| Formula | System | Method | Remark | Result |
|---|---|---|---|---|
| unsupported (0001)-oriented slab of 4 cation layers from the P-3m1 hexagonal polymorph of La2O3 | indexed on a 3.9 × 3.9 × 6.1 Å cell, 2×2 cell, with 1 × (O replaced by 2 F) on each face per 53 Å² cell | r²SCAN+rVV10 | not checked against measurements; it may have no barrier to the lower form; only metastable | Δd_1,2/d_bulk (cation layers counted from the higher-vacuum-level face) -0.5 %; Δd_2,3/d_bulk (cation layers counted from the higher-vacuum-level face) 1.8 %; Δd_3,4/d_bulk (cation layers counted from the higher-vacuum-level face) -0.7 % |
| polar orthorhombic (Pca21) HfO2 with Er on 6.25% of the cation sites and compensating vacancies on 1.56% of the O sites | (111) film at -2% biaxial strain, one quasi-random Hf30Er2O63 cell, uniform polarization reversal with oxygen crossing the cation planes, through Pbcm | r²SCAN+rVV10 | not checked against measurements | polarization reversal barrier 151.1 meV per formula unit; ΔE between final and initial polarization states, E_final − E_initial, with dopants kept on their original sites 8.4 meV per formula unit; P_s = ΔP/2 along the c axis 66.0 μC cm⁻²; spontaneous polarisation normal to the film surface, P_s,⊥ 39.3 μC cm⁻² |
| amorphous Ru72Mo18N10 | melt-quenched | DFT-PBEsol | a learned potential made the glass | smallest distance between two nitrogen atoms 2.53 Å; minimum N–Mo pair distance r_min 1.96 Å; minimum N–Ru pair distance r_min 1.89 Å; smallest distance between two molybdenum atoms 2.48 Å; minimum Mo–Ru pair distance r_min 2.36 Å; smallest distance between two ruthenium atoms 2.37 Å |
| Al_2 on Mo(110)-(2×1)-O (0.5 ML, threefold hollow sites) | lowest form found, including any reaction with the surface | r²SCAN+rVV10 | it reacts with the surface, and a lower structure may well be missing | minimum Al–Al distance within the cluster 2.70 Å; d_min(O_surf) 1.72 Å; Bader charge transfer from the cluster to the support (positive when the cluster loses electrons) 2.99 e; μ_spin(cluster), Hirshfeld 0.0 Bohr magnetons; binding energy of the cluster to the surface, relative to the free cluster in the same frozen geometry (positive if bound) 6.33 eV |
| dimerized Ge(100)-(2×1) slab with one Ge–SH and one Ge–H bond per dimer (all Ge–SH on the same side of the row) | band of the Ge-S stretch of SH bonded to Ge (mixed with the Ge-S stretch of S bonded to Ge and Si; 2 modes per cell) at the reacting site after the step S-H* + SiMe3(NMe2) → S-SiMe3* + HNMe2, 1.3 nm² cell | rev-vdW-DF2 | not checked against measurements; the product may have lower forms | I_IR per cell (E ⊥ surface) 8.8 km/mol |
| the reaction BC* → B* + C* on Al/Co-terminated CoAl(110) | - | harmonic transition-state theory on rev-vdW-DF2 | this method missed its lab check on barriers; the saddle has no imaginary mode on a rigid slab | log10 k_b (s⁻¹ per site, unit coverages) at 300 °C -0.3 |
| W(110)-(2×1) with 0.5 ML of O in threefold hollow sites | C atom (in C6H14N; bonded to 3 H and C; one of 4 alike) of the adsorbed product of the step SiH3(NiPr2) → SiH3* + NiPr2*, coverage 0.88 per nm² | r²SCAN+rVV10 | the product may have lower forms | r(C-H) 1.09 Å; r(C-C) 1.53 Å; Δz above the uppermost heavy atom of the adsorbate-free surface 2.7 Å |
| β-Si3N4(0001) with 6.0 NH2 and 6.0 NH per nm² | band of the scissor of NH2 bonded to two Si (one mode per cell) at the reacting site before the step N-MoF5* + N2H4 → N-MoF4(NHNH2)* + HF (earlier: MoF6 binds at N-H and loses F as HF; one surface proton had also moved), 1.5 nm² cell | DFT-PBEsol | not checked against measurements | I_IR per cell (E ⊥ surface) 10 km/mol |
| TiCl4 + CH3CH2OH → Ti(CH3CH2O)Cl3 + HCl (gas-phase protonolysis) | - | transition-state theory with Eckart tunneling on ωB97M-V//ωB97X-D3(BJ) | this method missed its lab check on rates | log10(k_∞/cm³ molecule⁻¹ s⁻¹) at 100 °C -16.5; log10(k_∞/cm³ molecule⁻¹ s⁻¹) at 200 °C -16.0; log10(k_∞/cm³ molecule⁻¹ s⁻¹) at 300 °C -15.7; log10(k_∞/cm³ molecule⁻¹ s⁻¹) at 400 °C -15.5 |
| reaction Zr(cyclo[CCHCHCHCH])CpCl2* → ZrCpCl2* + cyclo[CCHCHCHCH]* on Al-terminated D023-ZrAl3(110) | - | rev-vdW-DF2 | this method missed its lab check | transition-state energy relative to the adsorbed reactant 0.38 eV |
| clean ZrN(100) | ordered monolayer of the phosphonic acid C4H11O3P (R-PO(OH)2 → RPO3H* + ½ H2, R = butyl), 4.77 molecules per nm², 1 per cell | BEEF-vdW on rev-vdW-DF2 geometries | this kind of calculation missed its lab check; such changes were mostly too negative | work function shift ΔΦ on coating 0.27 eV |
| layer of O atoms adsorbed on the (10-12) surface of NbSi2 terminated by Si | 9.8 O atoms/nm² | RPBE on rescaled rev-vdW-DF2 geometries | the same calculation in rev-vdW-DF2 missed its lab check on pure metals; the layer reconstructs the surface, and other reconstructions may be lower; metastable, as a structure with one of the layer's atoms under the surface lies lower | integral adsorption energy per O atom relative to gaseous H2O − H2, negative if exothermic -0.98 eV |